monoclinic C2H12BI3N2 (P2_1/m) was studied in r2SCAN+rVV10, where its shear modulus equals 4.4 GPa, its Young's modulus equals 11.5 GPa, its Poisson ratio equals 0.32, its density equals 2.81 g/cm³, its hydrostatic bulk modulus equals 10.4 GPa and its universal anisotropy index equals 8.3.
Within r²SCAN, monoclinic GaCa2GeN (P2_1/m) is found to have a mean electron mass of 0.68 electron masses.
Within r2SCAN+rVV10 shifted to the HSE06 gap, C11H11N3S2 (P-1) is found to have an onset of direct absorption at 1 per μm of 3.74 eV, a computed onset above band gap of 0.04 eV, an onset of direct absorption at 10 per μm of 3.78 eV, a direct absorption at 589 nm of 0.00 per μm and an efficiency of an ideal solar cell 0.5 μm thick by direct absorption of 0.4 %.
Within r²SCAN, cubic Zn2ScY (Fm-3m) is found to have an interband ε2 (3 eV) of 14 and an interband ε2 (5 eV) of 6.2.
Within r²SCAN, orthorhombic Pt5Co (Amm2) is found to have a log moment slope with log volume of -0.33 and a hydrostatic bulk modulus of 211 GPa.
Within HSE06, monoclinic LuTeO3F (P2_1/m) is found to have a computed band gap of 4.48 eV.
rhombohedral Mo3VGaS8 (R3m) was studied in r²SCAN, where its energy of formation equals -0.97 eV per atom.
orthorhombic Nb2BaNa2O7 (Imm2) was studied in r²SCAN, where its computed least direct gap equals 3.49 eV.
Within r2SCAN+rVV10, C10H13Br2N (Fdd2) is found to have an energy of formation of -0.07 eV per atom.
orthorhombic Ni5Ge (Cmmm) was studied in r²SCAN, where its elastic constant (C44) equals 124 GPa, its elastic constant (C55) equals 117 GPa and its elastic constant (C66) equals 120 GPa.
Within r2SCAN+U, monoclinic FeCuAgO4 (C2/m) is found to have a net moment of 0.00 μB per atom.
Within r²SCAN, orthorhombic Sn3In3Mg2 (Pmmm) is found to have a unscreened plasma energy of free electrons of 8.07 eV, a least unscreened plasma energy over polarisations of 7.54 eV, a lowest plasmon of 12.06 eV, a plasmonic quality −ε1/ε2 at 633 nm of 1.5, a sunlight absorbed by an opaque piece of 14 % and a daylight through a 10 nm film of 13 %.
Mn2IBrCl2 (R3m) was studied in r2SCAN+U+rVV10, where its energy of formation equals -1.31 eV per atom.
Ti2Pt2Cu (P4/mbm) was studied in r²SCAN, where its reflectance (450 nm) equals 47 %, its reflectance (550 nm) equals 56 %, its reflectance (633 nm) equals 55 % and its reflectance (650 nm) equals 56 %.
Within r2SCAN shifted to the HSE06 gap, Ca4YbO(BO3)3 (Cm) is found to have an onset of direct absorption at 1 per μm of 4.77 eV, a computed onset above band gap of 0.09 eV, an onset of direct absorption at 10 per μm of 10.13 eV, a direct absorption at 589 nm of 0.00 per μm and an efficiency of an ideal solar cell 0.5 μm thick by direct absorption of 0.0 %.
rhombohedral CeLaN2 (R-3m) was studied in r²SCAN, where its net moment equals 0.00 μB per atom.
cubic Cd6PbO8 (Fm-3m) was studied in r²SCAN, where its energy of formation equals -1.19 eV per atom.
orthorhombic InAu2Ag5 (Pbam) was studied in r²SCAN, where its field gradient Vzz (In) equals -1.72 ×10²¹ V/m², its field gradient's asymmetry (In) equals 0.39, its quadrupole coupling size (In) equals 32.1 MHz and its highest NQR line (In) equals 5.28 MHz.
V4Mn3Ir (Pmmm) was studied in r²SCAN, where its electrons per atom (filled shells, V 3d) equals 3.9, its band centre from the Fermi level (filled shells, V 3d) equals -2.11 eV, its electrons per atom (filled shells, Mn 3d) equals 5.8, its band centre from the Fermi level (filled shells, Mn 3d) equals -2.65 eV, its electrons per atom (filled shells, Ir 5d) equals 7.9 and its band centre from the Fermi level (filled shells, Ir 5d) equals -4.12 eV.
Ba2Pt4AuGe3 (P-4m2) was studied in r²SCAN, where its mean Bader charge (Ba) equals 1.34 e, its mean Bader charge (Pt) equals -0.83 e, its mean Bader charge (Au) equals -0.36 e and its mean Bader charge (Ge) equals 0.34 e.
RhPS (P213) was studied in r²SCAN, where its gap slope with pressure equals 12.3 meV/GPa, its computed gap slope with log volume equals -2.13 eV, its computed least direct gap slope with log volume equals -2.15 eV and its hydrostatic bulk modulus equals 174 GPa.
Within r2SCAN+rVV10, RbLiNd2Se4 (Cmcm) is found to have a distance to the next valence band of 0.00 eV.
Within r²SCAN, orthorhombic In3IrBa (Pnma) is found to have a plasma frequency of 3.24 eV, a rms Fermi velocity of 4.49 ×10⁵ m/s, a resistivity times mean free path of 22.4 ×10⁻¹⁶ Ω m², a lowest plasma frequency of 2.69 eV, a highest plasma frequency of 4.12 eV and a resistivity times mean free path along best axis of 14.4 ×10⁻¹⁶ Ω m².
Within r²SCAN, rhombohedral Pt6Ni3La2Ca (R-3m) is found to have a mean Bader charge (Ca) of 1.45 e, a mean Bader charge (La) of 1.53 e, a mean Bader charge (Ni) of 0.10 e and a mean Bader charge (Pt) of -0.80 e.
tetragonal SnInLa6 (P4/mmm) was studied in r²SCAN, where its states at the Fermi level per eV per atom of its element (La 5d) equals 1.19, its states at the Fermi level per eV per atom of its element (La 4f) equals 0.12, its states at the Fermi level per eV per atom of its element (In 5s) equals 0.010, its states at the Fermi level per eV per atom of its element (In 5p) equals 0.27, its states at the Fermi level per eV per atom of its element (Sn 5s) equals 0.009 and its states at the Fermi level per eV per atom of its element (Sn 5p) equals 0.16.
triclinic WCrMg2O6 (P1) was studied in r2SCAN+U, where its nearest neighbours (W–O) equals 1.89 Å, its nearest neighbours (Cr–O) equals 1.97 Å and its nearest neighbours (Mg–O) equals 2.00 Å.
Within r²SCAN, trigonal Ir2RhMg6 (P-3m1) is found to have a resistivity times mean free path along worst axis of 19.1 ×10⁻¹⁶ Ω m².
Within r²SCAN, Y5ZnSe4 (I4/m) is found to have an electrons per atom (filled shells, Y 4d) of 2.2, a band centre from the Fermi level (filled shells, Y 4d) of -2.92 eV, an electrons per atom (filled shells, Zn 3d) of 9.9, a band centre from the Fermi level (filled shells, Zn 3d) of -7.12 eV, an electrons per atom (filled shells, Se 4p) of 4.6 and a band centre from the Fermi level (filled shells, Se 4p) of -4.82 eV.
tetragonal NbRhCoO6 (P4_2nm) was studied in r2SCAN+U, where its site moments (Co) equals 0.05 μB and its site moments (Rh) equals 0.43 μB.
Within r²SCAN, triclinic Nb2Rb4Si8O23 (P-1) is found to have an energy above hull of 0.0 meV/atom, a cohesive energy of 6.12 eV/atom and a density of 3.40 g/cm³.
orthorhombic Pd2Sr3As3 (Cmcm) was studied in r2SCAN+rVV10, where its states at the Fermi level per eV per atom of its element (Sr 4d) equals 0.14, its states at the Fermi level per eV per atom of its element (Pd 4d) equals 0.27, its states at the Fermi level per eV per atom of its element (As 4s) equals 0.007 and its states at the Fermi level per eV per atom of its element (As 4p) equals 0.37.
Within r2SCAN shifted to the HSE06 gap, monoclinic TlVO2(SO4)·3H2O (P2_1) is found to have an onset of direct absorption at 1 per μm of 4.11 eV, a computed onset above band gap of 0.04 eV, an onset of direct absorption at 10 per μm of 4.63 eV, a direct absorption at 589 nm of 0.00 per μm and an efficiency of an ideal solar cell 0.5 μm thick by direct absorption of 0.0 %.